Calculated properties

compound	symmetry	case	method	remark	average outward displacement of the defect's nearest neighbors [Å]	greatest distance moved by any host atom [Å]
PdAg$_3$	Pm$\bar{3}$m, no. 221	neutral vacant Pd site (VPd), 32-atom cell	DFT (PBE)	-	-0.015	0.015
ordered Hf$_{0.5}$Zr$_{0.5}$Si	Pmn2$_1$, no. 31	neutral vacant Hf site (VHf), 32-atom cell	DFT (PBEsol)	-	-0.078	0.115
ordered CuMnAs$_{0.5}$Sb$_{0.5}$	P4mm, no. 99	neutral vacant Cu site (VCu), 24-atom cell	DFT (PBEsol)	not the ground state	-0.041	0.452
In$_5$CuSe$_8$	F$\bar{4}$3m, no. 216	neutral Cu-on-In antisite defect (CuIn) (4-fold site), 28-atom cell	DFT (r2SCAN)	-	-0.139	0.139
SnGeSiN4	Pm	neutral Ge-on-Si antisite (site 1 of 2), 28-atom cell	DFT (PBEsol)	-	0.081	0.091
stannite ZnCu$_2$GeS$_4$	-	neutral vacant S site (VS), 32-atom cell	DFT (PBEsol)	-	0.307	0.717
Pt$_2$SnSe$_6$	P$\bar{3}$m1, no. 164	neutral vacant Sn site (VSn), 36-atom cell	PBE+D3(BJ)	-	-0.087	0.272
La$_2$O$_2$Se	C2/m, no. 12	neutral vacant La site (VLa), under +1% of biaxial strain in the (10-10) plane, 30-atom cell	DFT (PBEsol)	-	0.347	0.408
NbSi$_2$C$_3$	P3m1, no. 156	neutral Si-on-Nb antisite defect (SiNb), 24-atom cell	DFT (PBEsol)	-	-0.155	0.205
BiAs	R3m, no. 160	neutral Bi-on-As antisite defect (BiAs), 32-atom cell	DFT (r2SCAN)	-	0.171	0.172
Nb$_2$Si$_3$C$_5$	Cm, no. 8	neutral vacant Si site (VSi) (site 1 of 2), 30-atom cell	DFT (r2SCAN)	-	0.336	0.440
In2Ga3AlAs6	Pm	neutral In vacancy (site 1 of 2), 24-atom cell	DFT (PBEsol)	-	-0.316	0.455